First-principles data

Crystal; Space group; System; Functional; Remark; Result
quartz (silica); #154; pair made of S replacing O and Hf replacing Si, charge +3, spin 1/2, about C1 symmetry, nucleus: Si with 3 O at 1.59 Å and 1 S at 2.34 Å, 2.34 Å from the atom with the most spin; PBEsol on HSE06 geometries; the isotropic part lacks core polarization; "isotropic HFCC of ²⁹Si 19.4 MHz; anisotropic HF interaction constant b for ²⁹Si (defined by A∥ = a + 2b) 0.54 MHz"
amino-functionalized (001) facet of monoclinic-phase HfO₂, carrying 3.8 NH₂ bridges and 3.8 OH bridges per nm²; -; "O atom (in HO2; bonded to H and O; donating an H bond to O) of reacted O3 (split into HO2 (with H from the slab, on Hf) and H2NO (with NH2 from the slab, with no bond to the surface)), at a coverage of 0.95/nm²"; r2SCAN ΔSCF on r2SCAN+rVV10 geometries; "not checked against measurements; the surface is metastable, as it has a lower form; other products may be lower; less sure, as electrons probably drifted into a level that the hole pulls down"; "O 1s CLS vs. O bonded to 2 O in gas-phase O₃ -9.92 eV; ΔE_FS, final-state contribution to the O 1s BE shift relative to O bonded to 2 O in gaseous O₃ -2.66 eV"